DFT results

| Formula | Symmetry | Functional | Density of electronic states g(E) within roughly 0.2 eV on either side of the Fermi level [states/eV per atom] |
|---|---|---|---|
| hexagonal Sn2Cu2Ag | P-6m2 | MS2 | 0.369 |